Computed values

a-HfO2 with an OH site density of 6.7 sites/nm², reaction [C5H7O2]* + Hf(NEtMe)4 → NEtMe* + [C5H7O2]Hf(NEtMe)3* (Hf(NEtMe)4 = tetrakis(ethylmethylamido)hafnium) at a full inhibitor layer of acetylacetone (enol) (bound by Hacac + OH* → C5H7O2* + H2O; 3.3 per nm²), less one molecule per cell,, in-plane cell area 1.19 nm², pressure of the gas 10 Pa
functional: transition-state theory on r2SCAN+rVV10
remark: not checked against measurements; crowded by its periodic images; from a constrained structure, not a true saddle; one patch of a glass that a learned potential made; with estimated vibrations
lg(A/s⁻¹) for the forward reaction of the adsorbed reactant, T = 250 °C: 8.0
common logarithm of the forward reaction rate coefficient (per second, from the adsorbed state) at 250 °C: -14.0

HCN on Ru(0001) with 7.9 preadsorbed F atoms per nm², A = 1.02 nm²
functional: r2SCAN+rVV10//rev-vdW-DF2
remark: the same calculation in rev-vdW-DF2 missed its lab check on clean surfaces
adsorption energy E_ads (negative = bound): -1.49 eV
adsorption energy difference from the bare surface (positive if weaker): 0.81 eV

reaction MoH2Cp2* + O* → MoH2(Cp)* + cyclo[CH(O)CHCHCHCH]* on Mo(110)
functional: harmonic transition-state theory on r2SCAN+rVV10//rev-vdW-DF2
remark: the same calculation in rev-vdW-DF2 missed its lab check on barriers; a lower minimum lies just before the saddle
log10 of the forward rate constant in s⁻¹ at 200 °C, per site at unit coverages: 3.8
log10 of the forward rate constant in s⁻¹ at 300 °C, per site at unit coverages: 5.5
log10 of the forward rate constant in s⁻¹ at 400 °C, per site at unit coverages: 6.7

α-cristobalite SiO2(101) with 4.9 single Si-OH groups per nm², reaction O-H* + SiH(NMe2)3 → O-Si(NMe2)3* + H2 (first ligand exchange), surface supercell of 1.63 nm²
functional: RPBE//r2SCAN+rVV10
remark: r2SCAN+rVV10 missed its lab check on barriers
activation energy from the adsorbed state: 1.82 eV
relative energy of the transition state (zero = separated reactants): 2.13 eV
Eb,rev referenced to the adsorbed products: 2.68 eV
overall energy barrier including desorption (largest rise from any state to a later one): 2.13 eV

additional H adatom on Rh(111) already carrying 6.0 H atoms/nm², A = 1.01 nm²
functional: rev-vdW-DF2
remark: this method missed its lab check on clean surfaces
formation energy E_f with respect to gaseous H2: -0.48 eV
adsorption energy difference from the bare surface (positive if weaker): 0.04 eV

NiCuSb2 (No. 164), r2SCAN-relaxed structure
functional: HSE06 + Boltzmann transport with a constant mean free path
remark: not checked against measurements
[ρ(B) − ρ(0)]/ρ(0) (orbital, B ⊥ J, mean of three axes, Bλ = 100 T nm): 1.2 %
[ρ(B) − ρ(0)]/ρ(0) (orbital, B ⊥ J, mean of three axes, Bλ = 1000 T nm): 34 %
three-axis-averaged longitudinal orbital magnetoresistance at Bλ = 100 T·nm: 0.71 %
three-axis-averaged longitudinal orbital magnetoresistance at Bλ = 1000 T·nm: 20 %

hydroxylated monoclinic ZrO2(-111), with 4.5 bridging OH per nm², reaction O-H* + HfCpCl3 → O-Hf(C5H5)Cl2* + HCl (HfCpCl3 = trichloro(cyclopentadienyl)hafnium), 1.33 nm² cell
functional: r2SCAN+rVV10
remark: this method missed its lab check on barriers; a higher saddle may lie on the way; an unconfirmed saddle
ΔETS (vs. separated reactants): -1.39 eV

gaseous TiMe3, name: trimethyltitanium
functional: binary-encounter-Bethe (BEB) theory on Hartree-Fock orbitals with an ωB97M-V threshold
remark: not checked against measurements; Hartree-Fock's electronic state may differ from DFT's
Maxwellian electron-impact ionization rate coefficient at Te = 2 eV: 5.2e-16 m³/s
Maxwellian electron-impact ionization rate coefficient at Te = 3 eV: 3.5e-15 m³/s
Maxwellian electron-impact ionization rate coefficient at Te = 5 eV: 2e-14 m³/s
Maxwellian electron-impact ionization rate coefficient at Te = 10 eV: 9.9e-14 m³/s

HfO2 on InGaZnO4 (both amorphous), interstitial H (charge +1; 0.4 Å into the amorphous HfO2 from the interface; nearest its centre are H at 0.0 Å, O at 1.0 Å and O at 2.2 Å) in a stack
functional: PBEsol on HSE06 geometries
remark: atoms' shifts narrowly missed their lab check; one small model of the interface; includes a wider rearrangement of the stack
defect-induced initial-state ΔEB(Hf 4f) for one atom at a distance of 3.4 Å from the defect center: 0.28 eV
defect-induced initial-state ΔEB(O 1s) for one atom at a distance of 3.5 Å from the defect center: 0.07 eV

S in place of one Si atom 3.1 Å below the Si-terminated PtSi(011) surface, axes b < a < c
functional: RPBE on rescaled rev-vdW-DF2 geometries
remark: the same calculation in rev-vdW-DF2 missed its lab check on pure metals
incorporation energy of S in place of Si (vs. gaseous H2S less H2 for S, crystalline Si for the removed atom): 2.58 eV
energy change on moving the impurity to this site from an equivalent site 5.1 Å below the surface: 0.28 eV

aqueous [Zn(C2H3O3)(H2O)4]⁺, octahedral, singlet, ligand bound by 1 alcohol OH and 1 carboxyl O, protonated at coordinated alcohol O; ligand, in any protonation state: glycolate
functional: ωB97M-V/SMD//B3LYP-D4 with no outer waters
highest occupied orbital eigenvalue εH: -10.190 eV
lowest unoccupied MO energy (orbital may be spatially diffuse): 0.381 eV
solvation energy ΔE_solv in implicit solvent: -457.1 kJ mol⁻¹
dipole moment (origin at the center of mass): 21.26 D

Cu2O(100) with 5.6 bridging OH per nm² (a model of copper's native oxide), carrying the product of Ru(EtCp)2 → C14H17Ru* + H* (by C-H scission, and then H2O leaves to the gas, taking the surface's OH with it), H2 adsorbed, 1.43 nm² cell
functional: optB88-vdW//r2SCAN+rVV10
remark: not checked against measurements; the precursor's own reaction is doubtful; the reference surface relaxed to a lower form
adsorption energy of the intact molecule, negative when bound: -0.13 eV

reaction Ta((CH3)3CNH)(NH3)* → Ta((CH3)3CNH)(NH2)* + H* on N-terminated ε-TaN(10-11)
functional: harmonic transition-state theory on rev-vdW-DF2
remark: this method missed its lab check on barriers; the barrier may be too low, as DFT didn't follow the whole path
lg(k_fwd/s⁻¹) at 200 °C: 8.6
lg(k_fwd/s⁻¹) at 300 °C: 9.3
lg(k_fwd/s⁻¹) at 400 °C: 9.7
log₁₀(k_−1/s⁻¹), reverse step, per site with θ = 1 for each reacting adsorbate, T = 300 °C: -3.0

gas-phase reaction Mg(NEtMe)2 → Mg(NEtMe) + NEtMe
functional: a collision-limit estimate on CCSD(T)//PBE0-D3(BJ)
remark: not checked against measurements
log10(k∞,max/s⁻¹) at 200 °C: -13.0
log10(k∞,max/s⁻¹) at 300 °C: -7.3
log10(k∞,max/s⁻¹) at 400 °C: -3.2

Ti(HBr)(NH)Br3(a) → Ti(NH)Br3(a) + HBr(a), TiN(100), N/Ti termination
functional: harmonic transition-state theory on optB88-vdW//rev-vdW-DF2
remark: the same calculation in rev-vdW-DF2 missed its lab check on barriers; freeing the products takes more than this barrier; a reactant or product has no intact minimum
lg(k_fwd/s⁻¹) at 200 °C: 11.1
lg(k_fwd/s⁻¹) at 300 °C: 11.2
lg(k_fwd/s⁻¹) at 400 °C: 11.4

deprotonation of [PtCl3(OH)(H2O)2] to [PtCl3(OH)2(H2O)]⁻ and H⁺ in aqueous solution
functional: LC-ωPBE-D3(BJ)/SMD//B3LYP-D4 with no outer waters and a literature proton hydration energy
remark: the same calculation in ωB97M-V/SMD missed its lab check; the method's mean absolute error on like measurements is 4.1 log units; a species may have a lower form
ionisation constant pKa at 25 °C: 2.5